Computed values

Crystal  System  Theory  Remark  Result
gaseous ZnC11H23NO in the saturated vapor over solid Zn2(C9H18NO)2(Et)2 (C9H18NO has SMILES CC1(C)CCCC(C)(C)N1[O-])  molecular crystal, P-1, 1 formula unit per primitive cell, disordered crystal approximated by an ordered cell  r²SCAN-D4//rev-vdW-DF2  the same calculation in rev-vdW-DF2 missed its lab check on differences between like compounds; melting and decomposition are ignored; this method overstates metal-organics' vapor pressures, on average over tenfold  yi at T_sat(1 Torr) 0.0057
SiO2/Si3N4 stack  Si atom (bonded to 2 O at 1.65 to 1.66 Å and 2 N at 1.70 to 1.71 Å; 1.6 Å from the defect's centre; 1.3 Å into the amorphous Si3N4 from the interface) at an O vacancy (charge +2; 0.2 Å into the amorphous SiO2 from the interface) in a stack  r²SCAN ΔSCF on HSE06 geometries  atoms' shifts narrowly missed their lab check; one small model of the interface; the defect has rebonded away from its first site; the frozen core made Si's shifts 12% too large in test molecules; not converged with the cell's size  Si 2p BE shift vs. the same atom without the defect 1.77 eV
gas-phase dissociation Sc(iPr)Cl2 → Sc(iPr)Cl + Cl  -  CCSD(T)//ωB97X-D3(BJ)  not checked against measurements  0 K bond dissociation energy 5.44 eV
surface step H2* → 2 H* over mixed Al/Rh-terminated RhAl(110) carrying 8.9 CH3 per nm²  in-plane cell area 1.01 nm²  optB88-vdW//rev-vdW-DF2  not checked against measurements  surface reaction energy ΔE, each adsorbate in its own cell -0.02 eV
(CH3)3CNH2* → CH3C(CH2)(CH3)NH2* + H* on Ru(0001) precovered with 5.9 Cl/nm²  in-plane cell area 1.02 nm²  optB88-vdW//rev-vdW-DF2  the same calculation in rev-vdW-DF2 missed its lab check on clean surfaces' barriers; any barrier to entering the layer is left out  ETS relative to the gas-phase reactant -0.46 eV
reaction Rh(EtCp)(CO)2* + O* → Rh(EtCp)(CO)* + CO2* on Rh(111) precovered with 7.6 O per nm²  in-plane cell area 1.57 nm²  rev-vdW-DF2  this method missed its lab check on clean surfaces' barriers; the layer has a lower arrangement that the search missed; the layer rearranges into a higher form than its reference, and a lower one may exist; the search may have missed a lower arrangement of the layer; the clean surface's cell may differ in width  ETS(covered) − ETS(clean), both relative to the gas phase 1.43 eV
zinc blende AlN co-doped with 8.33% Ca and 8.33% Sn on the cation sites  stress-free, Al40Ca4Sn4N48 SQS supercell, one configuration  HSE06 on r²SCAN+rVV10 geometries  not checked against measurements  total energy difference with respect to the wurtzite phase 40.2 meV per formula unit
amorphous Al2O3 surface with 7.2 OH groups per nm²  band of the O-H stretch of hydrogen-bonded OH bonded to three Al (one mode per cell) at the reacting site before the step O-H* + HfCl4 → O-HfCl3* + HCl, in-plane cell area of 1.1 nm²  r²SCAN+rVV10  such values missed their lab check in r2SCAN+rVV10; one small patch, and a learned potential made the glass; other bonds also changed, which the equation doesn't show  harmonic vibrational frequency 2180 cm^-1; harmonic frequency of the deuterated isotopologue (D replacing H) 1607 cm^-1